Simulation summary

Q: What does MS-B86bl give for cubic Mn3Si [No. 223] (magnetic moments reversed on every other (111) plane) (remark: doubtful: it includes the strain energy of another functional's geometry)?
A: The energy relative to the ferromagnetic start is -70.70 meV per Mn atom.

Task: estimate the AM05 result for hexagonal Mn4HgGaC2 [No. 187] (spin polarization neglected) (remark: doubtful: it includes the strain energy of another functional's geometry).
Answer: energy relative to the ferromagnetic start 170.5 meV per Mn atom

Q: What does LDA+U give for trigonal MnPdPtO6 [No. 163] (magnetic moments reversed on every other (0001) plane) (remark: doubtful: it includes the strain energy of another functional's geometry)?
A: The energy relative to the ferromagnetic start is 1.36 meV per Mn atom.

Task: estimate the r2SCAN meta-GGA result for Na2MnTeO6 [R3] (no spin).
Answer: energy relative to the ferromagnetic start 2474 meV per Mn atom

Q: What does r2SCAN meta-GGA give for monoclinic MnS6F2 [No. 12] (spin polarization neglected) (remark: doubtful: it includes the strain energy of another functional's geometry)?
A: The energy relative to the ferromagnetic start is 2967 meV per Mn atom.

Task: estimate the AM05 result for Mn2Ga3 [P4/m] (no spin) (remark: doubtful: it includes the strain energy of another functional's geometry).
Answer: energy relative to the ferromagnetic start 301.8 meV per Mn atom

Task: estimate the WC result for cubic MnHg3Se4 [No. 215] (magnetic moments reversed on every other (001) plane) (remark: doubtful: it includes the strain energy of another functional's geometry).
Answer: energy relative to the ferromagnetic start -24.91 meV per Mn atom

Task: estimate the HSE06 hybrid DFT result for tetragonal Mn2Hf2CSi2 [No. 139] (magnetic moments reversed on every other (001) plane) (remark: doubtful: it includes the strain energy of another functional's geometry).
Answer: energy relative to the ferromagnetic start -9.50 meV per Mn atom

Task: estimate the DFT (PBEsol) result for Ba2MnZnO2SeS [P3m1] (no spin).
Answer: energy relative to the ferromagnetic start 1416 meV per Mn atom

Task: estimate the MS0 result for hexagonal NbMnAl [No. 194] (magnetic moments reversed on every other (11-20) plane) (remark: doubtful: it includes the strain energy of another functional's geometry).
Answer: energy relative to the ferromagnetic start 148.1 meV per Mn atom

Task: estimate the optB86b-vdW result for tetragonal MnGaSn [No. 139] (magnetic moments reversed on every other (100) plane) (remark: doubtful: it includes the strain energy of another functional's geometry).
Answer: energy relative to the ferromagnetic start 40.00 meV per Mn atom

Q: What does HSE06 hybrid DFT give for orthorhombic CdMnSSe [No. 25] (magnetic moments reversed on every other (110) plane) (remark: doubtful: it includes the strain energy of another functional's geometry)?
A: The energy relative to the ferromagnetic start is 20.03 meV per Mn atom.